Computed values

compound; case; theory; remark; result
Ge–Si bond cleavage in Ge(SiH₃)(OH)₂-SiH₃ (a cluster model of SiGe) by NH₂O⁻ in aqueous solution; 3 further explicit waters, etchant at 1 mol/L, associative path; LC-ωPBE-D3(BJ)/SMD//B3LYP-D4; this method missed its lab check; Gibbs free energy of the product complex relative to the separated reactants at 25 °C -14.4 kJ mol⁻¹
a-In-Ga-O (cation ratio In:Ga = 3:1); "O atom (neighbours In at 2.11 Å (which has 4 O), In at 2.19 Å (6 O), In at 2.27 Å (6 O), In at 2.45 Å (5 O); 2.59 Å from the defect) at an O vacancy (charge +2; the missing O was bonded to 3 In; nearest metals In at 2.3 Å, In at 2.5 Å, In at 2.6 Å, In at 2.6 Å and Ga at 3.5 Å)"; HSE06 ΔSCF on r²SCAN geometries; "not checked against measurements; a learned potential made the glass; without the cell's charged background, about 0.2 eV higher per unit of positive charge"; EB(O 1s) − ⟨EB(O 1s, defect-free film)⟩ 0.27 eV
low-density amorphous InGaZnO₄ (4.75 g/cm³); "In atom (neighbours O at 2.04, 2.06, 2.07 and 2.09 Å; nearest metal In at 3.04 Å; 2.32 Å from the defect) at an O vacancy (charge +1; the missing O was bonded to 2 In and 1 Ga; nearest metals Ga at 1.8 Å, In at 2.3 Å, In at 2.6 Å, Zn at 2.7 Å and Ga at 3.1 Å)"; r2SCAN; "a learned potential made the glass; this form is never the stable one in HSE06"; "s-channel spin population in the atom's projector augmented-wave sphere 0.009 electrons; p contribution to the atom's net spin in its projector augmented-wave (PAW) sphere 0.007 electrons; d spin density integrated over the atom's PAW sphere 0.005 electrons"
Si(100)-(2×1), with one H on each dimer atom; "C atom (in C6H18N3Sn; bonded to 3 H and N; one of 6 alike) of reacted Sn(NMe2)4 (split into C6H18N3Sn (on Si) and C2H6N (on Si)), coverage 0.85 per nm²"; r²SCAN+rVV10; other products may be lower; "shortest C–H bond length 1.09 Å; distance from C to its farthest bonded H neighbor 1.10 Å; C–N bond length 1.46 Å; vertical distance above the highest heavy atom of the adsorbate-free surface 5.3 Å"